DFT results

Formula	Symmetry	Functional	Result
trigonal tungsten hexachloride (WCl<sub>6</sub>)	P-3m1	r2SCAN+rVV10 shifted to the HSE06 gap	refractive index perpendicular to the c axis at 589 nm 2.61; n<sub>c</sub>(589 nm) 2.82
monoclinic C<sub>11</sub>H<sub>18</sub>Cl<sub>3</sub>N<sub>3</sub>O<sub>3</sub>	Pc	r2SCAN+rVV10 shifted to the HSE06 gap	index of refraction at 56° to the a-axis for a wavelength of 589 nm 1.60; b-axis refractive index at 589 nm 1.63; principal refractive index at 589 nm (axis inclined 31° to c) 1.72
monoclinic barium orthothiophosphate (Ba<sub>3</sub>P<sub>2</sub>S<sub>8</sub>)	P2<sub>1</sub>/c	r2SCAN+rVV10 shifted to the HSE06 gap	index of refraction at 42° to the a-axis for a wavelength of 589 nm 2.29; b-axis refractive index at 589 nm 2.31; principal refractive index at 589 nm (axis inclined 42° to c) 2.32
Nb2MoO8	P1	r2SCAN shifted to the HSE06 gap	index of refraction at 21° to the a-axis for a wavelength of 589 nm 2.19; principal refractive index at 589 nm (axis inclined 33° to c) 2.27; n(589 nm) at 30° from the b axis 2.34
monoclinic nickel tungstate (NiWO<sub>4</sub>)	P2<sub>1</sub>/c	r2SCAN+U shifted to the HSE06 gap	principal refractive index at 589 nm (axis inclined 11° to c) 2.53; b-axis refractive index at 589 nm 2.61; index of refraction at 35° to the a-axis for a wavelength of 589 nm 2.77
triclinic AgRhF<sub>6</sub>	P-1	r2SCAN shifted to the HSE06 gap	principal refractive index at 589 nm (axis inclined 14° to c) 1.45; index of refraction at 13° to the a-axis for a wavelength of 589 nm 2.38; refractive index at 589 nm nearly normal to the ac plane 2.17
monoclinic BaAu<sub>2</sub>(SO<sub>4</sub>)<sub>4</sub>	C2/m	r2SCAN shifted to the HSE06 gap	index of refraction at 21° to the a-axis for a wavelength of 589 nm 1.63; principal refractive index at 589 nm (axis inclined 44° to c) 1.88; b-axis refractive index at 589 nm 1.95
C16H22O2	P-1	r2SCAN+rVV10 shifted to the HSE06 gap	principal refractive index at 589 nm (axis inclined 17° to c) 1.67; index of refraction at 43° to the a-axis for a wavelength of 589 nm 1.69; n(589 nm) at 34° from the b axis 1.77
orthorhombic CsTl<sub>2</sub>F<sub>7</sub>	Cmmm	r2SCAN shifted to the HSE06 gap	refractive index at 589 nm for light polarized along a 1.65; b-axis refractive index at 589 nm 1.64; n<sub>c</sub>(589 nm) 1.63
KPaPd2Sb2	P-3m1	r2SCAN shifted to the HSE06 gap with spin–orbit coupling	refractive index perpendicular to the c axis at 589 nm 3.30; n<sub>c</sub>(589 nm) 2.84
CsNdTa2O7	P4/mmm	r2SCAN shifted to the HSE06 gap	refractive index perpendicular to the c axis at 589 nm 1.98; n<sub>c</sub>(589 nm) 2.03
monoclinic KAgGaF<sub>6</sub>	C2	r2SCAN shifted to the HSE06 gap	principal refractive index at 589 nm (axis inclined 33° to c) 1.42; index of refraction at 35° to the a-axis for a wavelength of 589 nm 1.52; b-axis refractive index at 589 nm 1.60
orthorhombic Y<sub>2</sub>CrO<sub>5</sub>	Pnma	r2SCAN+U shifted to the HSE06 gap	refractive index at 589 nm for light polarized along a 2.05; b-axis refractive index at 589 nm 2.06; n<sub>c</sub>(589 nm) 2.07
orthorhombic KCe<sub>2</sub>Br<sub>7</sub>	Cmmm	r2SCAN+U shifted to the HSE06 gap	refractive index at 589 nm for light polarized along a 1.73; b-axis refractive index at 589 nm 1.74; n<sub>c</sub>(589 nm) 1.70
triclinic PdC<sub>6</sub>N<sub>4</sub>H<sub>8</sub>Cl<sub>2</sub>	P-1	r2SCAN+rVV10 shifted to the HSE06 gap	index of refraction at 26° to the a-axis for a wavelength of 589 nm 1.59; principal refractive index at 589 nm (axis inclined 45° to c) 1.94; n(589 nm) at 22° from the b axis 1.99
rhombohedral Na<sub>2</sub>BiPuO<sub>6</sub>	R3	r2SCAN shifted to the HSE06 gap	refractive index perpendicular to the c axis at 589 nm 3.45; n<sub>c</sub>(589 nm) 3.02
Ca11GaSb9	Iba2	r2SCAN+rVV10 shifted to the HSE06 gap	refractive index at 589 nm for light polarized along a 4.39; b-axis refractive index at 589 nm 5.23; n<sub>c</sub>(589 nm) 4.30
Li4RhTiO6	C2, monoclinic	r2SCAN shifted to the HSE06 gap	b-axis refractive index at 589 nm 3.01; refractive index at 589 nm for light polarized along a 1.72; index of refraction at 589 nm for light polarized perpendicular to the ab-plane 2.37
monoclinic MgGa<sub>2</sub>I<sub>8</sub>	C2/m	r2SCAN shifted to the HSE06 gap with spin–orbit coupling	b-axis refractive index at 589 nm 2.11; index of refraction at 23° to the a-axis for a wavelength of 589 nm 2.20; principal refractive index at 589 nm (axis inclined 21° to c) 2.24
monoclinic B<sub>2</sub>TeO<sub>6</sub>	P2<sub>1</sub>/c	r2SCAN shifted to the HSE06 gap	principal refractive index at 589 nm (axis inclined 34° to c) 1.60; b-axis refractive index at 589 nm 1.64; index of refraction at 22° to the a-axis for a wavelength of 589 nm 1.67
monoclinic Th<sub>2</sub>NBr<sub>3</sub>	C2/m	r2SCAN+rVV10 shifted to the HSE06 gap	index of refraction at 22° to the a-axis for a wavelength of 589 nm 1.98; principal refractive index at 589 nm (axis inclined 52° to c) 2.49; b-axis refractive index at 589 nm 3.23
C9H11FN6O2	P-1	r2SCAN+rVV10 shifted to the HSE06 gap	index of refraction at 43° to the a-axis for a wavelength of 589 nm 1.47; principal refractive index at 589 nm (axis inclined 15° to c) 1.84; n(589 nm) at 38° from the b axis 2.02
triclinic C<sub>12</sub>H<sub>23</sub>NO<sub>6</sub>	P1	r2SCAN+rVV10 shifted to the HSE06 gap	principal refractive index at 589 nm (axis inclined 41° to c) 1.52; principal refractive index at 589 nm (axis inclined 54° to c) 1.57; n(589 nm) at 45° from the b axis 1.60
monoclinic Mg<sub>2</sub>PdH<sub>4</sub>	C2/c	r2SCAN shifted to the HSE06 gap	b-axis refractive index at 589 nm 2.60; principal refractive index at 589 nm (axis inclined 33° to c) 2.65; index of refraction at 57° to the a-axis for a wavelength of 589 nm 2.77
rhombohedral MgMnSc<sub>4</sub>S<sub>8</sub>	R3m	r2SCAN shifted to the HSE06 gap	refractive index perpendicular to the c axis at 589 nm 2.58; n<sub>c</sub>(589 nm) 2.51
orthorhombic C<sub>6</sub>H<sub>2</sub>K<sub>2</sub>N<sub>2</sub>O<sub>4</sub>	Pnma	r2SCAN+rVV10 shifted to the HSE06 gap	refractive index at 589 nm for light polarized along a 1.51; b-axis refractive index at 589 nm 1.84; n<sub>c</sub>(589 nm) 1.85
Ag3CuF6	R-3	r2SCAN shifted to the HSE06 gap	refractive index perpendicular to the c axis at 589 nm 1.63; n<sub>c</sub>(589 nm) 1.25
monoclinic AlSbI<sub>6</sub>	C2/m	r2SCAN+rVV10 shifted to the HSE06 gap	b-axis refractive index at 589 nm 2.37; principal refractive index at 589 nm (axis inclined 29° to c) 2.44; index of refraction at 55° to the a-axis for a wavelength of 589 nm 2.54
triclinic C<sub>9</sub>H<sub>14</sub>BrCl<sub>3</sub>	P-1	r2SCAN+rVV10 shifted to the HSE06 gap	b-axis refractive index at 589 nm 1.68; n<sub>c</sub>(589 nm) 1.72; refractive index at 589 nm normal to the bc plane 1.78
Ba2SrBi2	P-3m1	r2SCAN+rVV10 shifted to the HSE06 gap	refractive index perpendicular to the c axis at 589 nm 3.81; n<sub>c</sub>(589 nm) 3.99
triclinic C<sub>7</sub>H<sub>14</sub>N<sub>4</sub>O<sub>5</sub>S	P1	r2SCAN+rVV10 shifted to the HSE06 gap	index of refraction at 38° to the a-axis for a wavelength of 589 nm 1.62; n(589 nm) at 33° from the b axis 1.74; principal refractive index at 589 nm (axis inclined 48° to c) 1.86
monoclinic Sb<sub>2</sub>SeS<sub>2</sub>	C2/m	r2SCAN+rVV10 shifted to the HSE06 gap	principal refractive index at 589 nm (axis inclined 33° to c) 3.43; index of refraction at 40° to the a-axis for a wavelength of 589 nm 4.30; b-axis refractive index at 589 nm 4.73